Ru3Sc2Si3Zr (No. 38) | DFT-r2SCAN | G-modulus: 105 GPa | E: 264 GPa | Poisson's ratio σ: 0.25 | crystal density: 6.75 g/cc | bulk modulus under hydrostatic loading: 176 GPa | Ranganathan–Ostoja-Starzewski anisotropy index: 0.51
SeTi3 (No. 63) | DFT-r2SCAN | G-modulus: 68.7 GPa | E: 176 GPa | Poisson's ratio σ: 0.28 | crystal density: 5.67 g/cc | bulk modulus under hydrostatic loading: 135 GPa | Ranganathan–Ostoja-Starzewski anisotropy index: 0.19
MnO5Se (No. 15) | r2SCAN+U | G-modulus: 49.7 GPa | E: 124 GPa | Poisson's ratio σ: 0.25 | crystal density: 4.23 g/cc | bulk modulus under hydrostatic loading: 77.5 GPa | Ranganathan–Ostoja-Starzewski anisotropy index: 1.7
AgGaSr2 (No. 38) | DFT-r2SCAN | G-modulus: 11.8 GPa | E: 31.4 GPa | Poisson's ratio σ: 0.33 | crystal density: 4.65 g/cc | bulk modulus under hydrostatic loading: 29.6 GPa | Ranganathan–Ostoja-Starzewski anisotropy index: 0.96
PdTh2 (No. 140) | DFT-r2SCAN | G-modulus: 20.3 GPa | E: 56.5 GPa | Poisson's ratio σ: 0.39 | crystal density: 11.9 g/cc | bulk modulus under hydrostatic loading: 84.3 GPa | Ranganathan–Ostoja-Starzewski anisotropy index: 1.6
CaSn4Te5 (No. 139) | r2SCAN+rVV10 | G-modulus: 28.3 GPa | E: 70.2 GPa | Poisson's ratio σ: 0.24 | crystal density: 6.00 g/cc | bulk modulus under hydrostatic loading: 45.3 GPa | Ranganathan–Ostoja-Starzewski anisotropy index: 2.5
B6Ni12Zr (No. 166) | DFT-r2SCAN | G-modulus: 94.7 GPa | E: 250 GPa | Poisson's ratio σ: 0.32 | crystal density: 7.82 g/cc | bulk modulus under hydrostatic loading: 234 GPa | Ranganathan–Ostoja-Starzewski anisotropy index: 0.55
Rb(HF)(H2PO4) (Pna21) | DFT-r2SCAN | G-modulus: 7.7 GPa | E: 21.1 GPa | Poisson's ratio σ: 0.37 | crystal density: 2.69 g/cc | bulk modulus under hydrostatic loading: 25.3 GPa | Ranganathan–Ostoja-Starzewski anisotropy index: 0.87
C11H12CoN2O4 (No. 2) | r2SCAN+rVV10 | G-modulus: 8.1 GPa | E: 21.0 GPa | Poisson's ratio σ: 0.30 | crystal density: 1.83 g/cc | bulk modulus under hydrostatic loading: 14.5 GPa | Ranganathan–Ostoja-Starzewski anisotropy index: 4.3
C10H8Cl2Fe (No. 15) | r2SCAN+rVV10 | G-modulus: 8.1 GPa | E: 20.3 GPa | Poisson's ratio σ: 0.26 | crystal density: 1.94 g/cc | bulk modulus under hydrostatic loading: 14.0 GPa | Ranganathan–Ostoja-Starzewski anisotropy index: 1.2
C16H10Br12 (No. 2) | r2SCAN+rVV10 | G-modulus: 6.6 GPa | E: 16.6 GPa | Poisson's ratio σ: 0.26 | crystal density: 3.05 g/cc | bulk modulus under hydrostatic loading: 11.6 GPa | Ranganathan–Ostoja-Starzewski anisotropy index: 0.43
Ca2Zn3 (No. 63) | DFT-r2SCAN | G-modulus: 17.0 GPa | E: 44.5 GPa | Poisson's ratio σ: 0.31 | crystal density: 3.92 g/cc | bulk modulus under hydrostatic loading: 36.9 GPa | Ranganathan–Ostoja-Starzewski anisotropy index: 1.2
AuCsPSSe2 (No. 12) | r2SCAN+rVV10 | G-modulus: 9.2 GPa | E: 23.6 GPa | Poisson's ratio σ: 0.28 | crystal density: 5.27 g/cc | bulk modulus under hydrostatic loading: 16.8 GPa | Ranganathan–Ostoja-Starzewski anisotropy index: 4.8
La2CrVS6 (P21/c) | DFT-r2SCAN | G-modulus: 38.6 GPa | E: 101 GPa | Poisson's ratio σ: 0.31 | crystal density: 4.60 g/cc | bulk modulus under hydrostatic loading: 85.5 GPa | Ranganathan–Ostoja-Starzewski anisotropy index: 0.52
Ba4IrSr5 (No. 139) | DFT-r2SCAN | G-modulus: 7.1 GPa | E: 17.6 GPa | Poisson's ratio σ: 0.24 | crystal density: 3.60 g/cc | bulk modulus under hydrostatic loading: 11.0 GPa | Ranganathan–Ostoja-Starzewski anisotropy index: 0.57
F7K3Zn2 (No. 139) | DFT-r2SCAN | G-modulus: 28.2 GPa | E: 73.6 GPa | Poisson's ratio σ: 0.30 | crystal density: 3.66 g/cc | bulk modulus under hydrostatic loading: 62.9 GPa | Ranganathan–Ostoja-Starzewski anisotropy index: 0.27
BH5NO9P2V (No. 14) | r2SCAN+U | G-modulus: 31.4 GPa | E: 76.8 GPa | Poisson's ratio σ: 0.22 | crystal density: 2.57 g/cc | bulk modulus under hydrostatic loading: 37.2 GPa | Ranganathan–Ostoja-Starzewski anisotropy index: 2.5 [measured: density = 2.579 g/cm³ (monoclinic, single crystal, calculated from X-ray cell)]
C12H24MnN10O10 (No. 2) | r2SCAN+rVV10 | G-modulus: 9.3 GPa | E: 24.1 GPa | Poisson's ratio σ: 0.30 | crystal density: 1.76 g/cc | bulk modulus under hydrostatic loading: 16.1 GPa | Ranganathan–Ostoja-Starzewski anisotropy index: 6.1
CuPt6Sc (No. 123) | DFT-r2SCAN | G-modulus: 85.4 GPa | E: 228 GPa | Poisson's ratio σ: 0.33 | crystal density: 17.6 g/cc | bulk modulus under hydrostatic loading: 229 GPa | Ranganathan–Ostoja-Starzewski anisotropy index: 0.38
BInIrRh2 (No. 123) | DFT-r2SCAN | G-modulus: 102 GPa | E: 266 GPa | Poisson's ratio σ: 0.31 | crystal density: 12.4 g/cc | bulk modulus under hydrostatic loading: 227 GPa | Ranganathan–Ostoja-Starzewski anisotropy index: 0.59
C12H13NO4 (No. 2) | r2SCAN+rVV10 | G-modulus: 4.6 GPa | E: 12.2 GPa | Poisson's ratio σ: 0.33 | crystal density: 1.45 g/cc | bulk modulus under hydrostatic loading: 10.3 GPa | Ranganathan–Ostoja-Starzewski anisotropy index: 5.9
CuPd2Zr (No. 139) | DFT-r2SCAN | G-modulus: 63.3 GPa | E: 169 GPa | Poisson's ratio σ: 0.34 | crystal density: 9.85 g/cc | bulk modulus under hydrostatic loading: 171 GPa | Ranganathan–Ostoja-Starzewski anisotropy index: 0.86
CaCo4Sn6 (No. 121) | DFT-r2SCAN | G-modulus: 61.0 GPa | E: 154 GPa | Poisson's ratio σ: 0.26 | crystal density: 7.92 g/cc | bulk modulus under hydrostatic loading: 107 GPa | Ranganathan–Ostoja-Starzewski anisotropy index: 0.48
Cu3Ti2 (No. 139) | DFT-r2SCAN | G-modulus: 55.7 GPa | E: 149 GPa | Poisson's ratio σ: 0.33 | crystal density: 6.97 g/cc | bulk modulus under hydrostatic loading: 147 GPa | Ranganathan–Ostoja-Starzewski anisotropy index: 2.1
La3Sc2Zn3 (No. 71) | DFT-r2SCAN | G-modulus: 26.1 GPa | E: 66.5 GPa | Poisson's ratio σ: 0.27 | crystal density: 5.64 g/cc | bulk modulus under hydrostatic loading: 48.4 GPa | Ranganathan–Ostoja-Starzewski anisotropy index: 1.0
B2IrRuY (No. 119) | DFT-r2SCAN | G-modulus: 88.0 GPa | E: 216 GPa | Poisson's ratio σ: 0.23 | crystal density: 9.33 g/cc | bulk modulus under hydrostatic loading: 123 GPa | Ranganathan–Ostoja-Starzewski anisotropy index: 1.8
Ba3Rh3Sn (Cmcm) | DFT-r2SCAN | G-modulus: 18.8 GPa | E: 50.1 GPa | Poisson's ratio σ: 0.33 | crystal density: 7.24 g/cc | bulk modulus under hydrostatic loading: 48.6 GPa | Ranganathan–Ostoja-Starzewski anisotropy index: 0.24
inverse Heusler CoFe2Ge | DFT-r2SCAN | G-modulus: 76.4 GPa | E: 201 GPa | Poisson's ratio σ: 0.31 | crystal density: 8.76 g/cc | bulk modulus under hydrostatic loading: 179 GPa | Ranganathan–Ostoja-Starzewski anisotropy index: 3.0
C14H12MnNO3 (No. 2) | r2SCAN+rVV10 | G-modulus: 5.2 GPa | E: 13.6 GPa | Poisson's ratio σ: 0.31 | crystal density: 1.62 g/cc | bulk modulus under hydrostatic loading: 11.8 GPa | Ranganathan–Ostoja-Starzewski anisotropy index: 0.78
AlPtYb (No. 62) | DFT-r2SCAN | G-modulus: 36.8 GPa | E: 98.8 GPa | Poisson's ratio σ: 0.34 | crystal density: 11.3 g/cc | bulk modulus under hydrostatic loading: 105 GPa | Ranganathan–Ostoja-Starzewski anisotropy index: 0.52
CrO6TaTi (No. 102) | r2SCAN+U | G-modulus: 114 GPa | E: 295 GPa | Poisson's ratio σ: 0.29 | crystal density: 6.48 g/cc | bulk modulus under hydrostatic loading: 233 GPa | Ranganathan–Ostoja-Starzewski anisotropy index: 1.5
InTiZr2 (No. 123) | DFT-r2SCAN | G-modulus: 42.5 GPa | E: 111 GPa | Poisson's ratio σ: 0.31 | crystal density: 6.76 g/cc | bulk modulus under hydrostatic loading: 94.1 GPa | Ranganathan–Ostoja-Starzewski anisotropy index: 2.2